Computed values

[RPBE] cubic perovskite potassium magnesium trifluoride, +0.5% biaxial strain in the (110) plane: frequency of the lowest Γ-point optical mode (negative values denote imaginary frequencies) = 126.7 1/cm
[SevenNet-0 (machine-learned potential)] ReNbS₄, 2D sheet, +2.4% biaxial strain in its plane: frequency of the lowest Γ-point optical mode (negative values denote imaginary frequencies) = 71.44 1/cm
[GFN1-xTB (tight binding)] In₄P₃Sb (space group Amm2, No. 38): frequency of the lowest Γ-point optical mode (negative values denote imaginary frequencies) = -31.68 1/cm
[MACE-MPA-0 (machine-learned potential)] HfW₄CN₄ (space group R3m, No. 160): frequency of the lowest Γ-point optical mode (negative values denote imaginary frequencies) = -77.41 1/cm
[r2SCAN+D4] CuAu-ordered InGaSb2 (space group P-4m2): frequency of the lowest Γ-point optical mode (negative values denote imaginary frequencies) = 41.82 1/cm
[PET-OMat-S (machine-learned potential)] Al₇N₂P₃As₂ (space group Imm2, No. 44): frequency of the lowest Γ-point optical mode (negative values denote imaginary frequencies) = 69.78 1/cm
[GGA-PBE] rutile hafnium dioxide: frequency of the lowest Γ-point optical mode (negative values denote imaginary frequencies) = 95.74 1/cm
[PET-OMat-S (machine-learned potential)] Pt2SeTe, sheet, on the lattice of Pt2STe: frequency of the lowest Γ-point optical mode (negative values denote imaginary frequencies) = 90.69 1/cm
[PBE+D3(BJ)] MoWSe₂Te₂ (space group P6̄m2, No. 187): frequency of the lowest Γ-point optical mode (negative values denote imaginary frequencies) = 28.77 1/cm
[PET-MAD-S 1.6 (machine-learned potential)] hcp magnesium metal: frequency of the lowest Γ-point optical mode (negative values denote imaginary frequencies) = 122.3 1/cm
[vdW-DF-cx] Na3As-type trisodium antimonide: frequency of the lowest Γ-point optical mode (negative values denote imaginary frequencies) = 49.29 1/cm
[PBE+D3(BJ)] PtSnHf₂S₈ (space group P2/m, No. 10): frequency of the lowest Γ-point optical mode (negative values denote imaginary frequencies) = 28.09 1/cm
[GGA-PBE] molybdenum(IV) telluride, 2D sheet: frequency of the lowest Γ-point optical mode (negative values denote imaginary frequencies) = 113.4 1/cm
[PET-OMAD-S (machine-learned potential)] B20 PtAl (space group P213): frequency of the lowest Γ-point optical mode (negative values denote imaginary frequencies) = 89.63 1/cm
[PET-OMat-S+D3(BJ) (machine-learned potential)] ZnHgI4 (space group P-4m2), +1.2% biaxial strain in the (001) plane: frequency of the lowest Γ-point optical mode (negative values denote imaginary frequencies) = 13.12 1/cm
[GGA-PBEsol] In₂Pt (space group Fm3̄m, No. 225), +1% biaxial strain in the (001) plane: frequency of the lowest Γ-point optical mode (negative values denote imaginary frequencies) = 132.9 1/cm
[GGA-PBEsol] rubidium magnesium trifluoride (space group Pm3̄m, No. 221), on the lattice of CsMgF3: frequency of the lowest Γ-point optical mode (negative values denote imaginary frequencies) = 119.0 1/cm, average high-frequency dielectric constant = 2.180, long-wavelength refractive index n_∞ averaged over polarisation directions = 1.477, optical birefringence (extraordinary minus ordinary) = 0.000
[PET-OMat-S (machine-learned potential)] rock-salt VC (space group Fm-3m), +1% biaxial strain in the (001) plane: frequency of the lowest Γ-point optical mode (negative values denote imaginary frequencies) = 532.2 1/cm
[PBE+D3] Al₂NP (space group R3m, No. 160): frequency of the lowest Γ-point optical mode (negative values denote imaginary frequencies) = 151.7 1/cm
[PET-OMat-S (machine-learned potential)] Sn₅C₄Ge (space group Imm2, No. 44): frequency of the lowest Γ-point optical mode (negative values denote imaginary frequencies) = 64.95 1/cm
[r²SCAN] Al₃Co (space group Pm3̄m, No. 221), +1.5% uniaxial strain along [111]: frequency of the lowest Γ-point optical mode (negative values denote imaginary frequencies) = 139.8 1/cm
[GGA-PBEsol] rutile GeO2 (space group P42/mnm): frequency of the lowest Γ-point optical mode (negative values denote imaginary frequencies) = 150.8 1/cm
[GGA-PBEsol] tungsten mononitride (space group P6₃mc, No. 186): frequency of the lowest Γ-point optical mode (negative values denote imaginary frequencies) = 84.52 1/cm
[GGA-PBE] In2PSb (space group R3m): frequency of the lowest Γ-point optical mode (negative values denote imaginary frequencies) = 43.86 1/cm
[GGA-PBE] Hg₂PbSSe₂ (space group P3̄m1, No. 164): frequency of the lowest Γ-point optical mode (negative values denote imaginary frequencies) = -78.02 1/cm
[GGA-PBE] InScN2 (space group P3m1): frequency of the lowest Γ-point optical mode (negative values denote imaginary frequencies) = 120.1 1/cm, average high-frequency dielectric constant = 6.951, long-wavelength refractive index n_∞ averaged over polarisation directions = 2.636
[PET-OMAD-S (machine-learned potential)] In2BSb3 (space group I-4m2): frequency of the lowest Γ-point optical mode (negative values denote imaginary frequencies) = 36.86 1/cm
[PET-OMAD-S (machine-learned potential)] Ta₂Nb₂AsBi₃ (space group C2, No. 5): frequency of the lowest Γ-point optical mode (negative values denote imaginary frequencies) = 41.07 1/cm
[EAM (force field)] Pd₂CoFe (space group Pmmm, No. 47): frequency of the lowest Γ-point optical mode (negative values denote imaginary frequencies) = 93.15 1/cm
[MACE-MPA-0+D3(BJ) (machine-learned potential)] LaYS3 (space group P3m1), +0.5% uniaxial strain along [11-20]: frequency of the lowest Γ-point optical mode (negative values denote imaginary frequencies) = 73.83 1/cm
[GGA-PBEsol] titania (space group Fd3̄m, No. 227) (remark: doubtful): frequency of the lowest Γ-point optical mode (negative values denote imaginary frequencies) = 17.03 1/cm
[PBE+D3(BJ)] InAgCl₄ (space group C2/m, No. 12): frequency of the lowest Γ-point optical mode (negative values denote imaginary frequencies) = 33.85 1/cm, average high-frequency dielectric constant = 3.605, long-wavelength refractive index n_∞ averaged over polarisation directions = 1.899